DFT results

Q: What does HSE06 on r2SCAN geometries give for an O atom (bonded to 1 In, 1 Ga and 2 Zn at 1.94 to 2.18 Å) in amorphous InGaZnO4 of low density (4.75 g/cm³) (defect-free, quenched sample 8) (remark: such values missed their lab check; a learned potential made the glass)?
A: The ¹⁷O quadrupole coupling C_Q (eQV_zz/h) is -5.03 MHz.